First-principles data

Q: What does HSE06 give for Na on Ga's site in beta-Ga2O3 (C2/m) (on the 4i site with 6 O neighbours at a mean 1.99 Å, with the pure elements as reservoirs) (remark: not checked against measurements)?
A: The defect formation energy with E_F halfway between the VBM and CBM is 4.42 eV, the q minimizing the formation energy E_f(q) at E_F = E_g/2 above the VBM is -2 e, the energy of formation for net charge +3 with the electron chemical potential at the VBM is 5.01 eV, the energy of formation for net charge +1 with the electron chemical potential at the VBM is 5.70 eV, the energy of formation for net charge -1 with the electron chemical potential at the VBM is 7.20 eV and the energy of formation for net charge -2 with the electron chemical potential at the VBM is 8.65 eV.

Q: What does HSE06 give for a Sn substitutional (Sn(C)) in diamond (C) (atoms exchanged with reservoirs of the pure elements) (remark: not checked against measurements)?
A: The defect formation energy with E_F halfway between the VBM and CBM is 13.91 eV, the q minimizing the formation energy E_f(q) at E_F = E_g/2 above the VBM is 0.00 e and the energy of formation for net charge 0 with the electron chemical potential at the VBM is 13.91 eV.

Task: estimate the rev-vdW-DF2 with HSE06 band edges result for H in an interstitial position (H(i)) in GeSi3 (P-4m2) (atomically ordered alloy, each species in equilibrium with its pure elemental phase) (remark: a lower state may be missing; not checked against measurements).
Answer: defect formation energy with E_F halfway between the VBM and CBM 1.38 eV and q minimizing the formation energy E_f(q) at E_F = E_g/2 above the VBM -1 e

Task: estimate the HSE06 result for Ru replacing Sn (Ru(Sn)) in tetragonal SnO (atoms exchanged with reservoirs of the pure elements) (remark: an unsure finite-size correction; a hybrid suits this metal reservoir poorly; not checked against measurements).
Answer: defect formation energy with E_F halfway between the VBM and CBM 2.39 eV, q minimizing the formation energy E_f(q) at E_F = E_g/2 above the VBM 0.00 e and energy of formation for net charge 0 with the electron chemical potential at the VBM 2.39 eV

Task: estimate the HSE06 result for Ge replacing Nb (Ge(Nb)) in rhombohedral LiNbO3 (R3c) (atoms exchanged with reservoirs of the pure elements) (remark: a hybrid suits this metal reservoir poorly; not checked against measurements).
Answer: defect formation energy with E_F halfway between the VBM and CBM 5.36 eV, q minimizing the formation energy E_f(q) at E_F = E_g/2 above the VBM -1 e, energy of formation for net charge +3 with the electron chemical potential at the VBM 1.91 eV and energy of formation for net charge -1 with the electron chemical potential at the VBM 7.98 eV

Task: estimate the r2SCAN with HSE06 band edges result for Ce on Mg's site in MgO (Fm-3m) (with the pure elements as reservoirs) (remark: an unsure finite-size correction; not checked against measurements).
Answer: defect formation energy with E_F halfway between the VBM and CBM 1.60 eV and q minimizing the formation energy E_f(q) at E_F = E_g/2 above the VBM 2 e

Q: What does r2SCAN with HSE06 band edges give for Er replacing Hf (Er(Hf)) in HfZrO4 (P-1) (atomically ordered alloy, each species in equilibrium with its pure elemental phase) (remark: the guest's 4f shell is frozen; not checked against measurements)?
A: The defect formation energy with E_F halfway between the VBM and CBM is 1.04 eV and the q minimizing the formation energy E_f(q) at E_F = E_g/2 above the VBM is -1 e.

Task: estimate the r2SCAN+rVV10 with HSE06 band edges result for As replacing Ga (As(Ga)) in GaSb (atoms exchanged with reservoirs of the pure elements) (remark: an unsure finite-size correction; not checked against measurements).
Answer: defect formation energy with E_F halfway between the VBM and CBM 1.80 eV and q minimizing the formation energy E_f(q) at E_F = E_g/2 above the VBM 0.00 e

Task: estimate the r2SCAN with HSE06 band edges result for Si in an interstitial position (Si(i)) in orthorhombic Ta3N5 (atoms exchanged with reservoirs of the pure elements) (remark: a lower state may be missing; not checked against measurements).
Answer: defect formation energy with E_F halfway between the VBM and CBM -1.50 eV and q minimizing the formation energy E_f(q) at E_F = E_g/2 above the VBM 4 e

Q: What does HSE06 give for interstitial Ni in HfO2 (Pca21) (with the pure elements as reservoirs) (remark: a lower state may be missing; a hybrid suits this metal reservoir poorly; not checked against measurements)?
A: The defect formation energy with E_F halfway between the VBM and CBM is 2.65 eV, the q minimizing the formation energy E_f(q) at E_F = E_g/2 above the VBM is 1 e, the energy of formation for net charge +4 with the electron chemical potential at the VBM is -4.10 eV, the energy of formation for net charge +3 with the electron chemical potential at the VBM is -3.82 eV, the energy of formation for net charge +2 with the electron chemical potential at the VBM is -3.11 eV and the energy of formation for net charge +1 with the electron chemical potential at the VBM is -0.39 eV.

Q: What does rev-vdW-DF2 with HSE06 band edges give for B on O's site in anatase TiO2 (I41/amd) (with the pure elements as reservoirs) (remark: an unsure finite-size correction; not checked against measurements)?
A: The defect formation energy with E_F halfway between the VBM and CBM is -2.99 eV and the q minimizing the formation energy E_f(q) at E_F = E_g/2 above the VBM is 5 e.

Q: What does r2SCAN+rVV10 with HSE06 band edges give for W on Mo's site in 2H-MoSe2 (P63/mmc) (with the pure elements as reservoirs) (remark: not checked against measurements)?
A: The defect formation energy with E_F halfway between the VBM and CBM is 0.41 eV and the q minimizing the formation energy E_f(q) at E_F = E_g/2 above the VBM is 0.00 e.

Q: What does rev-vdW-DF2 with HSE06 band edges give for P replacing Ca (P(Ca)) in alpha-CaF2 (atoms exchanged with reservoirs of the pure elements) (remark: not checked against measurements)?
A: The defect formation energy with E_F halfway between the VBM and CBM is 8.53 eV and the q minimizing the formation energy E_f(q) at E_F = E_g/2 above the VBM is 1 e.

Task: estimate the HSE06 result for Nb replacing C (Nb(C)) in zinc-blende SiC (atoms exchanged with reservoirs of the pure elements) (remark: a hybrid suits this metal reservoir poorly; not checked against measurements).
Answer: defect formation energy with E_F halfway between the VBM and CBM 7.36 eV, q minimizing the formation energy E_f(q) at E_F = E_g/2 above the VBM 1 e, energy of formation for net charge +3 with the electron chemical potential at the VBM 4.93 eV, energy of formation for net charge +2 with the electron chemical potential at the VBM 5.51 eV and energy of formation for net charge +1 with the electron chemical potential at the VBM 6.24 eV

Task: estimate the HSE06 result for C replacing As (C(As)) in monoclinic As2Se3 (occupying the 4e lattice site, which has 3 selenium nearest neighbours at 2.42 Å on average, with atoms exchanged with the pure elemental phases) (remark: not checked against measurements).
Answer: defect formation energy with E_F halfway between the VBM and CBM 3.17 eV, q minimizing the formation energy E_f(q) at E_F = E_g/2 above the VBM 0.00 e, energy of formation for net charge +1 with the electron chemical potential at the VBM 2.59 eV, energy of formation for net charge 0 with the electron chemical potential at the VBM 3.17 eV and energy of formation for net charge -1 with the electron chemical potential at the VBM 4.66 eV

Task: estimate the rev-vdW-DF2 with HSE06 band edges result for Ru replacing Ba (Ru(Ba)) in tetragonal BaTiO3 (P4mm) (atoms exchanged with reservoirs of the pure elements) (remark: the perfect host is probably unstable at 0 K; not checked against measurements).
Answer: defect formation energy with E_F halfway between the VBM and CBM 7.58 eV and q minimizing the formation energy E_f(q) at E_F = E_g/2 above the VBM 2 e

Q: What does r2SCAN with HSE06 band edges give for Mo on Mg's site in rutile MgF2 (P42/mnm) (with the pure elements as reservoirs) (remark: not checked against measurements)?
A: The defect formation energy with E_F halfway between the VBM and CBM is 4.74 eV and the q minimizing the formation energy E_f(q) at E_F = E_g/2 above the VBM is 1 e.

Q: What does HSE06 give for Ru in an interstitial position (Ru(i)) in hawleyite (CdS) (atoms exchanged with reservoirs of the pure elements) (remark: a lower state may be missing; a hybrid suits this metal reservoir poorly; not checked against measurements)?
A: The defect formation energy with E_F halfway between the VBM and CBM is 2.46 eV, the q minimizing the formation energy E_f(q) at E_F = E_g/2 above the VBM is 1 e, the energy of formation for net charge +3 with the electron chemical potential at the VBM is 0.36 eV, the energy of formation for net charge +2 with the electron chemical potential at the VBM is 0.44 eV, the energy of formation for net charge +1 with the electron chemical potential at the VBM is 1.41 eV and the energy of formation for net charge 0 with the electron chemical potential at the VBM is 3.44 eV.

Task: estimate the rev-vdW-DF2 with HSE06 band edges result for K replacing Zr (K(Zr)) in ZrO2 (P4_2/nmc) (atoms exchanged with reservoirs of the pure elements) (remark: not checked against measurements).
Answer: defect formation energy with E_F halfway between the VBM and CBM 7.46 eV and q minimizing the formation energy E_f(q) at E_F = E_g/2 above the VBM -3 e

Task: estimate the r2SCAN with HSE06 band edges result for Ta in an interstitial position (Ta(i)) in ceria (CeO2) (Fm-3m) (atoms exchanged with reservoirs of the pure elements) (remark: a lower state may be missing; an unsure finite-size correction; not checked against measurements).
Answer: defect formation energy with E_F halfway between the VBM and CBM -2.77 eV and q minimizing the formation energy E_f(q) at E_F = E_g/2 above the VBM 5 e

Task: estimate the HSE06 result for a Ru substitutional (Ru(Ge)) in Ge (atoms exchanged with reservoirs of the pure elements) (remark: an unsure finite-size correction; a hybrid suits this metal reservoir poorly; not checked against measurements).
Answer: defect formation energy with E_F halfway between the VBM and CBM 1.14 eV, q minimizing the formation energy E_f(q) at E_F = E_g/2 above the VBM 0.00 e, energy of formation for net charge 0 with the electron chemical potential at the VBM 1.14 eV and energy of formation for net charge -1 with the electron chemical potential at the VBM 1.71 eV

Q: What does HSE06 give for Pb replacing Si (Pb(Si)) in β-Si3N4 (atoms exchanged with reservoirs of the pure elements) (remark: not checked against measurements)?
A: The defect formation energy with E_F halfway between the VBM and CBM is 7.17 eV, the q minimizing the formation energy E_f(q) at E_F = E_g/2 above the VBM is 0.00 e, the energy of formation for net charge 0 with the electron chemical potential at the VBM is 7.17 eV and the energy of formation for net charge -2 with the electron chemical potential at the VBM is 13.63 eV.

Q: What does HSE06 give for F in an interstitial position (F(i)) in cubic Sc2O3 (atoms exchanged with reservoirs of the pure elements) (remark: a lower state may be missing; not checked against measurements)?
A: The defect formation energy with E_F halfway between the VBM and CBM is -2.32 eV, the q minimizing the formation energy E_f(q) at E_F = E_g/2 above the VBM is -1 e and the energy of formation for net charge -1 with the electron chemical potential at the VBM is 0.54 eV.

Q: What does r2SCAN+rVV10 with HSE06 band edges give for Ta replacing Zn (Ta(Zn)) in ZnTe (best-case growth conditions for incorporation, μ_Ta = -0.09 eV and μ_Zn = -0.43 eV with the elemental standard states as zero) (remark: not checked against measurements)?
A: The defect formation energy with E_F halfway between the VBM and CBM is 2.63 eV.

Task: estimate the HSE06 result for H in an interstitial position (H(i)) in InSb (atoms exchanged with reservoirs of the pure elements) (remark: an unsure finite-size correction; not checked against measurements).
Answer: defect formation energy with E_F halfway between the VBM and CBM 0.93 eV, q minimizing the formation energy E_f(q) at E_F = E_g/2 above the VBM 1 e and energy of formation for net charge +1 with the electron chemical potential at the VBM 0.75 eV

Q: What does rev-vdW-DF2 with HSE06 band edges give for Sb replacing As (Sb(As)) in CuAu-I GaAlAs2 (atomically ordered alloy, each species in equilibrium with its pure elemental phase) (remark: not checked against measurements)?
A: The defect formation energy with E_F halfway between the VBM and CBM is 0.89 eV and the q minimizing the formation energy E_f(q) at E_F = E_g/2 above the VBM is 0.00 e.

Task: estimate the rev-vdW-DF2 with HSE06 band edges result for Co replacing Mo (Co(Mo)) in 2H-MoS2 (P6_3/mmc) (atoms exchanged with reservoirs of the pure elements) (remark: not checked against measurements).
Answer: defect formation energy with E_F halfway between the VBM and CBM 4.03 eV and q minimizing the formation energy E_f(q) at E_F = E_g/2 above the VBM -1 e

Q: What does r2SCAN with HSE06 band edges give for Sb replacing Al (Sb(Al)) in ScAl7N8 (Cm) (ordered alloy, lattice site 2a, coordination shell N ×4 at avg. 1.91 Å, best-case growth for forming this defect, Δμ(Sb) = 0 eV, Δμ(Al) = -2.23 eV w.r.t. the pure elements) (remark: the host itself is unstable; the chemical potentials are unsure; not checked against measurements)?
A: The defect formation energy with E_F halfway between the VBM and CBM is 3.68 eV.

Q: What does HSE06 give for Y replacing Ta (Y(Ta)) in B-Ta2O5 (atoms exchanged with reservoirs of the pure elements) (remark: a hybrid suits this metal reservoir poorly; not checked against measurements)?
A: The defect formation energy with E_F halfway between the VBM and CBM is 1.21 eV, the q minimizing the formation energy E_f(q) at E_F = E_g/2 above the VBM is -2 e, the energy of formation for net charge 0 with the electron chemical potential at the VBM is 3.63 eV, the energy of formation for net charge -1 with the electron chemical potential at the VBM is 4.79 eV and the energy of formation for net charge -2 with the electron chemical potential at the VBM is 5.97 eV.

Task: estimate the rev-vdW-DF2 with HSE06 band edges result for S replacing N (S(N)) in Al7BN8 (Cm) (ordered alloy structure, 2a position with a local environment of 1 B and 3 Al at distances averaging 1.83 Å, each μ fixed at its elemental reference value) (remark: a lower state may be missing; not converged with the cell's size; not checked against measurements).
Answer: defect formation energy with E_F halfway between the VBM and CBM 2.02 eV and q minimizing the formation energy E_f(q) at E_F = E_g/2 above the VBM 1 e

Task: estimate the rev-vdW-DF2 with HSE06 band edges result for H in an interstitial position (H(i)) in rhombohedral Bi2Te3 (R-3m) (atoms exchanged with reservoirs of the pure elements) (remark: a lower state may be missing; not checked against measurements).
Answer: defect formation energy with E_F halfway between the VBM and CBM 0.90 eV and q minimizing the formation energy E_f(q) at E_F = E_g/2 above the VBM 1 e

Task: estimate the rev-vdW-DF2 with HSE06 band edges result for interstitial Co in zinc-blende InP (F-43m) (with the pure elements as reservoirs) (remark: a lower state may be missing; not checked against measurements).
Answer: defect formation energy with E_F halfway between the VBM and CBM 2.03 eV and q minimizing the formation energy E_f(q) at E_F = E_g/2 above the VBM 1 e